## ErAuAg [I4mm]
PBEsol+U results
magnetic moment: 0.82 μB/atom

## Zr2RhCu3Al2 [P3m1]
PET-OMat-S (machine-learned potential) results
c44: 50.82 GPa
Poisson's ratio from the Hill-averaged bulk and shear moduli: 0.319
isotropic aggregate V_P: 5.434 km s⁻¹
transverse sound velocity v_t of the polycrystalline aggregate: 2.804 km s⁻¹
Debye characteristic temperature from elastic data: 371.9 K

## Pt3Al [Pm-3m], -2% biaxial strain in the (111) plane
LAK results
density of electronic states g(E) within roughly 0.2 eV on either side of the Fermi level: 0.646 states/eV per atom
Fermi velocity averaged over the Fermi surface: 3.981 10⁵ m/s
E(ε) − E(0): 15.58 meV/atom
mean in-plane stress σ_∥ (positive = tensile): -8.732 GPa

## MgCd2Zn2O5 [C222]
PBEsol results
optical transition energy (median): 4.341 eV
energy difference ΔE with respect to the I-4m2 ordered configuration: -2.067 meV/atom

## Y2Mn5Rh3 [Cmc21]
PBE results
E_f: -0.16 eV per atom

## FeMnPt4Ni4 [P4mm]
optB88-vdW results
remark: not the ground state
theoretical band gap: 0.00 eV

## Hf2CTe [P63/mmc]
PET-MAD-S 1.6 (machine-learned potential) results
E_f: -0.99 eV per atom

## AuAgS4 [P2/c]
r2SCAN results
atomic volume: 20.9 Å3/atom

## Hf2Ti2Cd2AlGa [Pmm2]
SevenNet-0 (machine-learned potential) results
E_f: -0.28 eV per atom

## LaTaN2O [Fmmm], +0.75% biaxial strain in the (001) plane
PBEsol results
directional harmonic mean hole mass ⟨1/m_h*⟩⁻¹: 0.297 m_e
E(ε) − E(0): 1.783 meV/atom
mean in-plane stress σ_∥ (positive = tensile): 3.117 GPa

## VPt2S4Te2 [C2/m]
r²SCAN+rVV10 results
remark: doubtful
spin polarisation near the Fermi level: 57.02 %

## Nb3MoAl2B2 [P3m1]
PBEsol results
c33: 265.5 GPa
c44: 140.9 GPa
Poisson's ratio from the Hill-averaged bulk and shear moduli: 0.232
isotropic aggregate V_P: 7.029 km s⁻¹
transverse sound velocity v_t of the polycrystalline aggregate: 4.150 km s⁻¹
Debye characteristic temperature from elastic data: 559.7 K